Simulation summary

At the r2SCAN+rVV10 level, a Cl atom (in Cl2HSi; bonded to Si, and to Ta of the surface; one of 2 alike) of reacted SiHCl3 (split into Cl2HSi (on Ta) and Cl (on Ta)) on uncovered, distorted (100) face of TaN in its cubic phase (coverage = 0.65/nm2) (remark: the thin slab distorts; the surface is metastable, as it has a lower form; other products may be lower) shows a Cl–Si bond length of 2.22 Å, a chlorine–tantalum bond distance to the surface of 2.67 Å and a height along the surface normal, measured from the adsorbate-free slab's topmost heavy atom of 2.0 Å.
At the r2SCAN + T-matrix and Boltzmann transport level, Co_In in zincblende indium(III) phosphide (defect charge -1, spin moment 3 μB, concentration 1·10²⁰ cm⁻³, neglecting scattering by free electrons and holes) (remark: this method missed its lab check on dopants that give free carriers; the defect's scattering is probably a little low; leaves out scattering by the defect's spin or reorientation) shows a κ_lat at 300 K with the defect modeled as a pure force-constant perturbation of 44.6 W m-1 K-1.
At the r2SCAN+rVV10//rev-vdW-DF2 level, the CH2CCH–TiSi2(131) adsorption system (Strukturbericht C54 substrate, Si/Ti termination, Miller indices in the a < b < c setting) (remark: the same calculation in rev-vdW-DF2 missed its lab check) shows an E_f (vs. CH4(g), H2(g)) of 2.78 eV.
According to scalar-relativistic PBE0, a pair of neutral Mo and Re atoms in vacuum (lowest-energy state found, with respect to the isolated atoms) (remark: not checked against measurements; lacks spin-orbit coupling, which matters here) has a pair interaction energy at an interatomic distance of 1.8 Å of -0.697 eV and a pair interaction energy at an interatomic distance of 2 Å of -2.133 eV.
According to a collision-limit estimate on PBE0-D3(BJ), the gas-phase reaction WCp(CO)2(NO) → WCp(CO)2 + NO (remark: not checked against measurements; a ground state's spin is unsure) has a log10 of an upper bound on the high-pressure rate constant in s⁻¹ at 200 °C of -23.3, a log10 of an upper bound on the high-pressure rate constant in s⁻¹ at 300 °C of -15.8 and a log10 of an upper bound on the high-pressure rate constant in s⁻¹ at 400 °C of -10.5.
At the transition-state theory on ωB97M-V//r2SCAN+rVV10 level, the ligand transfer F* + Hacac → acac* + HF, which hands acac to a top Al atom (originally bonded to 4 F and 2 O) on amorphous AlOF (1.39 nm² cell) (remark: r2SCAN+rVV10 missed its lab check on barriers; a higher saddle may lie on the way; a lower path may exist; one site of one small amorphous model; the barrier may be largely the molecule's release from another site; the starting site has a lower form) shows a log10 of the unimolecular rate constant in s⁻¹ at 150 °C, adsorbed state to transition state of -10.4, a log10 of the unimolecular rate constant in s⁻¹ at 250 °C, adsorbed state to transition state of -6.0 and a log10 of the unimolecular rate constant in s⁻¹ at 350 °C, adsorbed state to transition state of -2.9.
At the r²SCAN level, an O atom (bonded to 3 In; 3.24 Å from the defect) at an O vacancy (charge +2; the missing O was bonded to 2 In and 1 Ga; nearest metals In at 2.3 Å, Ga at 2.4 Å, In at 2.4 Å, In at 2.7 Å and Ga at 3.5 Å) in In-Ga-Zn oxide (amorphous, 2:1:1 metal atomic ratio) (remark: not checked against measurements; a learned potential made the glass; includes a lasting rearrangement of the glass; without the cell's charged background, about 0.2 eV higher per unit of positive charge; with the core hole its sign may differ) shows an O 1s binding energy shift in the initial-state approximation, relative to the O mean in the pristine film of -0.59 eV and an O 1s binding energy shift in the initial-state approximation, relative to the same atom without the defect of -0.09 eV.
According to CCSD(T)//ωB97X-D3(BJ), the gas-phase dissociative ionization e⁻ + Sb(SiMe3)2 → Sb(SiMe3)⁺ (rearranged) + SiMe3 + 2 e⁻ (remark: not checked against measurements) has a thermochemical threshold Eth(0 K) of 10.24 eV.